reaction of Al(CH$_{3}$O)(CH$_{3}$)$_{2}$ with CH$_{3}$OH to form Al(CH$_{3}$O)$_{2}$(CH$_{3}$) and CH$_{4}$ in the gas phase; PW6B95-D3(BJ)//ωB97X-D3(BJ); Δ$_{r}$H(298 K) -139.8 kJ/mol
InP (indium phosphide) (space group F-43m), Se substituting for P at the P core of a 30° Shockley partial, Burgers vector 1/6⟨112⟩, line along ⟨110⟩, glide plane (111), core structure: glide set, with its core atoms paired along the line, one defect per 16.7 Å of line; HSE06 on r2SCAN geometries (remark: not checked against measurements; includes the potential of a charged line, which depends on the cell); ε(+1/-1) − E$_{VBM}$,bulk at the core 0.74 eV
intermediate of the gas-phase protolysis Ru(C2H5)Cp(CO)2 + CH3OH → Ru(CH3O)Cp(CO)2 + C2H6, singlet, in which the incoming O or N is bound to a CO's carbon; PW6B95-D3(BJ)//ωB97X-D3(BJ) (remark: not checked against measurements); relative enthalpy ΔH at 298 K (isolated reactants taken as zero) 42.6 kJ/mol
cyclic adsorbate cyclo[C(CHCH$_{2}$)CHCHCHCH] on a Rh(100) slab; r2SCAN+rVV10//rev-vdW-DF2 (remark: the same calculation in rev-vdW-DF2 missed its lab check); formation energy relative to CH$_{4}$(g) and H$_{2}$(g) 5.00 eV
α-cristobalite SiO$_{2}$(101) with 4.9 F per nm² and adsorbed MoCl$_{5}$, 0.61 intact molecules per nm²; rev-vdW-DF2//r2SCAN+rVV10 (remark: not checked against measurements); E$_{ads}$ (negative for stable adsorption) -0.37 eV
YAG (Y3Al5O12) (space group Ia-3d), Re on Y's site; r2SCAN with HSE06 band edges (remark: spin-orbit coupling matters here, and is left out; less sure for a partly filled d or f shell; an unsure finite-size correction; the host's gap may be too narrow); (3+/2+) charge transition level above the VBM 1.33 eV; (3+/2+) charge transition level below the CBM 4.92 eV
adatom of chlorine on the CoSi(100) surface terminated by a mixed cobalt–silicon layer, lowest-energy site at a coverage of 1.3 Cl/nm²; r2SCAN+rVV10 on rescaled rev-vdW-DF2 geometries (remark: the same calculation in rev-vdW-DF2 missed its lab check on pure metals; the slab may have a lower magnetic state; the clean slab may be magnetic); Cl adsorption energy, reference gaseous HCl minus one-half H$_{2}$, negative = exothermic -1.28 eV
layered hexagonal (held flat) Al0.75Sc0.25N with Zr on 6.25% of the cation sites and compensating vacancies on 2.08% of the cation sites, clamped to the wurtzite phase's (0001) plane at +3% biaxial strain, one quasi-random Al32Sc12Zr3N48 cell; r2SCAN+rVV10 (remark: not checked against measurements); energy relative to the wurtzite film 61.3 meV per formula unit